Sr2Bi2S5 in P-3m1 was studied in HSE06, where its calculated least direct gap equals 1.79 eV and its calculated band gap with spin-orbit coupling equals 1.17 eV.
Within r2SCAN, Cs$_{4}$RuO$_{4}$ in C2/m, #12 is found to have a density of 5.22 g/cm³, an energy above competing phases of -10 meV/atom and a cohesive energy of 3.62 eV/atom.
Within derived from HSE06, and from the study of a defect (r2SCAN, against HSE06's band edges, with one trapped carrier's self-interaction removed), and from the study of a defect (r2SCAN, against HSE06's band edges), $\mathrm{H_{i}}$ in BaSb$_{2}$O$_{6}$ in P-31m, #162 is found to have a formation energy of H⁺ at hydrogen's donor level of 1.49 eV.
Within the study of a defect (r2SCAN, against HSE06's band edges), Bi on Te's site in V2Te2O9 in Fdd2 is found to have a defect's formation energy in mid-gap, under the growth that favours it of 1.36 eV.
AgMo7Se16 in Cm was studied in r2SCAN+rVV10, where its density equals 6.69 g/cm³, its energy above competing phases equals 141 meV/atom and its cohesive energy equals 4.21 eV/atom.
Hg$_{2}$AuAlSe$_{4}$ in I-42m, #121 was studied in r2SCAN+rVV10, where its volume equals 26.4 Å³ per atom.
YHf$_{3}$N$_{4}$ in C2/m, #12 was studied in r2SCAN, where its density equals 11.58 g/cm³, its energy above competing phases equals 34 meV/atom, its cohesive energy equals 7.21 eV/atom and its states at Fermi level equals 0.27 per eV per atom.
Bi2SiO5 in Cmc21 was studied in an optimally tuned hybrid with spin-orbit coupling, where its calculated band gap equals 4.39 eV.
Hf5Zr3N2 in Ibam was studied in r2SCAN, where its calculated band gap equals 0.00 eV.
Y3Pd in Pnma was studied in r2SCAN, where its volume equals 28.3 Å³ per atom.
Pb15WS48 in P1 was studied in r2SCAN+rVV10, where its volume equals 26.5 Å³ per atom.
The (10-10) surface of Ca2Ni12As7 in P-6 was studied in RPBE (remark: on the NiAs side of (10−10), next to Ca and Ni), where its energy of H2's fragments side by side in RPBE equals -0.05 eV.
Ta$_{2}$Nb$_{6}$W in I4/mmm, #139 was studied in r2SCAN, where its volume equals 17.7 Å³ per atom.
Within r2SCAN, Ba$_{3}$Fe$_{2}$O$_{6}$ in P2$_{1}$/c, #14 is found to have a shear modulus of 20 GPa and a Young's modulus of 54 GPa.
Sr$_{4}$Ir$_{6}$O$_{19}$ in I23, #197 was studied in PBEsol, where its volume equals 13.6 Å³ per atom.
Within r2SCAN, BaAg$_{4}$ (100) in C2/m, #12 is found to have a surface energy of 0.66 J/m².